r2SCAN predicts that MnFe6Ge6 (P6/mmm) has a lattice constant a of 5.011 Å, a lattice constant c of 8.105 Å, a density of 7.780 g/cm³ and a mean distance to the nearest neighbour of 2.522 Å.

r²SCAN+rVV10 predicts that PdGeS2Se (C2/m, #12) has an electron effective mass of 0.40 m_e.

RS-DDH predicts that Nb2SbO7F (Cmmm, #65) (under biaxial strain of +3% in the (001) plane) has a calculated smallest direct gap of 3.290 eV.

PET-OMAD-S (machine-learned potential) predicts that Ga4Y3N7 (R3m, #160) has an elastic constant C44 of 3.62 GPa and a Poisson's ratio (Hill average) of 0.411.

LDA gives Ba2CoOsO6 (P4/mmm, #123) (P4/mmm-ordered, unlike-pair fraction 67%) a density of states within about 0.4 eV of the Fermi level of 0.655 states/eV per atom, a spin polarisation near the Fermi level of -13.88 % and a largest spin moment on one atom of 2.312 μB.

PBEsol gives HfSiO4 (Cmmm, #65) (under biaxial strain of +2.4% in the (010) plane) a hole mass (harmonic mean over directions) of 1.632 m_e and a mean in-plane stress, positive in tension of 16.46 GPa.

HSE06 predicts that Ag3InAl2Se6 (I-42d, #122) has a calculated smallest direct gap of 1.810 eV and an energy relative to the I-4 order of 0.976 meV/atom.

r2SCAN predicts that MgPdGa (I4mm, #107) has a volume of 16 Å³/atom.

v2-sregTM gives B2GaAl2N5 (I-4m2) a calculated smallest direct gap of 3.411 eV.

HSE06 predicts that Ta5C3Sb2 (R-3m, #166) has a calculated band gap of 0.0 eV.

r2SCAN gives Sr8SnPbO12 (R-3, #148) (+2% [11-20] uniaxial strain, lateral dimensions fixed) a median energy of the optical transitions of 8.542 eV, an energy relative to the unstrained cell of 2.364 meV/atom and a uniaxial stress, positive in tension of 2.630 GPa.

MACE-MPA-0 (machine-learned potential) predicts that Hf2GaN (R3m, #160) has a shear modulus (Hill average) of 76.65 GPa, a Young's modulus (Hill average) of 194.6 GPa, an elastic constant C11 of 229.4 GPa, an elastic constant C12 of 81.14 GPa, an elastic constant C13 of 101.2 GPa and an elastic constant C33 of 243.6 GPa.

PET-MAD-S 1.6 (machine-learned potential) gives Zn2Si2PSb2As (P1, #1) (P1-ordered, unlike-pair fraction 50%) a volume of 24 Å³/atom.

HSE06 predicts that HfCuGa2 (Cmcm, #63) (at 4 GPa) has a calculated band gap of 0.0 eV.

DD-RSH-CAM predicts that Pb2GeO4 (I4/mmm, #139) has an onset of strong absorption (10 per μm) of 3.845 eV, a reflectance at 589 nm of 17.88 %, a refractive index at 589 nm of 2.465, an extinction coefficient at 589 nm of 0.000, a refractive index at 193 nm of 2.544 and an extinction coefficient at 193 nm of 1.185.

HSE06 predicts that LaTaO4 (I4_1/a, #88) (at 15 GPa) has a calculated smallest direct gap of 6.375 eV.